First-principles data

Q: What does PBE+U linear response, mean field give for PdCoRb2F6 (P4/mmm) (transition: Néel)?
A: The mean-field Néel temperature by linear response is 526 K.